formula & symmetry & system & functional & remark & result \\
\hline
YSc2AlN4 (yttrium scandium aluminum nitride) & C2, no. 5 & biaxial ε_∥ = -1.5%, (100) plane & PET-MAD-S 1.6 (machine-learned potential) & - & mean atomic volume 11 Å³/atom \\
ZrGeTiSiO8 & I-4m2, no. 119 & pressurized to 10 GPa & PBEsol & - & electron effective mass 0.40 mₑ \\
AlInGa2O6 & R3 & - & PBEsol & - & directionally averaged hole effective mass (harmonic mean) 1.644 mₑ \\
KSrLaWO6 & F-43m, no. 216 & - & r²SCAN & doubtful & electron effective mass 0.70 mₑ \\